{"compound": "CaCu₃Ga₂O₁₂Sb₂", "space_group": "Pn3̄", "method": "r2SCAN meta-GGA", "effective valence band density of states (300 K) [per cm³]": 2e+21, "ΔE to next VB (same spin) [eV]": 0.00, "energy separation between the spin-up and spin-down valence-band maxima [eV]": 0.30}
{"compound": "CePaMoO6", "space_group": "P-31c", "method": "r2SCAN+U", "effective valence band density of states (300 K) [per cm³]": 1.2e+21, "ΔE to next VB (same spin) [eV]": 0.00, "energy separation between the spin-up and spin-down valence-band maxima [eV]": 1.31}
{"compound": "Mg₄Mn₆O₁₅Tl", "space_group": "R32", "method": "r2SCAN+U", "effective valence band density of states (300 K) [per cm³]": 9.7e+19, "ΔE to next VB (same spin) [eV]": 0.03, "energy separation between the spin-up and spin-down valence-band maxima [eV]": 1.41}
{"compound": "Co₂Mn₃O₈", "space_group": "Pmn2₁", "method": "r2SCAN+U", "effective valence band density of states (300 K) [per cm³]": 5.4e+20, "ΔE to next VB (same spin) [eV]": 0.00, "energy separation between the spin-up and spin-down valence-band maxima [eV]": 0.13}
{"compound": "Cl₂CoH₂MgO₂", "space_group": "P3m1", "method": "r2SCAN+U+rVV10", "effective valence band density of states (300 K) [per cm³]": 1.7e+20, "ΔE to next VB (same spin) [eV]": 0.00, "energy separation between the spin-up and spin-down valence-band maxima [eV]": 0.27}
{"compound": "Al₂AmCl₈", "space_group": "P2/c", "method": "r2SCAN+rVV10", "effective valence band density of states (300 K) [per cm³]": 2.5e+21, "ΔE to next VB (same spin) [eV]": 0.00}
{"compound": "Br₈PbPuRb₂", "space_group": "P2/m", "method": "r2SCAN+rVV10", "effective valence band density of states (300 K) [per cm³]": 2.4e+20, "ΔE to next VB (same spin) [eV]": 0.19, "energy separation between the spin-up and spin-down valence-band maxima [eV]": 0.01}
{"compound": "CuC₁₀N₂H₈Br₄", "space_group": "P1̄", "method": "r2SCAN+rVV10", "effective valence band density of states (300 K) [per cm³]": 6.3e+20, "ΔE to next VB (same spin) [eV]": 0.66, "energy separation between the spin-up and spin-down valence-band maxima [eV]": 0.64}
{"compound": "Na₃O₁₂Pu₄", "space_group": "P1̄", "method": "r2SCAN meta-GGA", "effective valence band density of states (300 K) [per cm³]": 1.3e+20, "ΔE to next VB (same spin) [eV]": 0.11, "energy separation between the spin-up and spin-down valence-band maxima [eV]": 0.23}
{"compound": "CoO₆Sb₂", "space_group": "P321", "method": "r2SCAN+U", "effective valence band density of states (300 K) [per cm³]": 7.1e+20, "ΔE to next VB (same spin) [eV]": 0.00, "energy separation between the spin-up and spin-down valence-band maxima [eV]": 0.06}
{"compound": "Li₁₂Mn₂O₉", "space_group": "P1", "method": "r2SCAN+U", "effective valence band density of states (300 K) [per cm³]": 5.7e+20, "ΔE to next VB (same spin) [eV]": 0.17, "energy separation between the spin-up and spin-down valence-band maxima [eV]": 1.34}
{"compound": "K2Cr2UTe6", "space_group": "C2/m", "method": "r2SCAN+rVV10", "effective valence band density of states (300 K) [per cm³]": 7.7e+19, "ΔE to next VB (same spin) [eV]": 0.13, "energy separation between the spin-up and spin-down valence-band maxima [eV]": 0.09}
{"compound": "C₁₀H₁₄N₂NiO₆", "space_group": "P2₁", "method": "r2SCAN+rVV10", "effective valence band density of states (300 K) [per cm³]": 4.3e+20, "ΔE to next VB (same spin) [eV]": 0.39}
{"compound": "Cs2RbTiBr6", "space_group": "Pmmn", "method": "r2SCAN+U+rVV10", "effective valence band density of states (300 K) [per cm³]": 1.3e+20, "ΔE to next VB (same spin) [eV]": 0.00, "energy separation between the spin-up and spin-down valence-band maxima [eV]": 1.10}
{"compound": "AgAlCr₄Te₈", "space_group": "F4̄3m", "method": "r2SCAN+rVV10", "effective valence band density of states (300 K) [per cm³]": 5.8e+19, "ΔE to next VB (same spin) [eV]": 0.00, "energy separation between the spin-up and spin-down valence-band maxima [eV]": 0.00}
{"compound": "Li₃MnO₆Ru", "space_group": "C2", "method": "r2SCAN+U", "effective valence band density of states (300 K) [per cm³]": 2.1e+20, "ΔE to next VB (same spin) [eV]": 0.11, "energy separation between the spin-up and spin-down valence-band maxima [eV]": 0.73}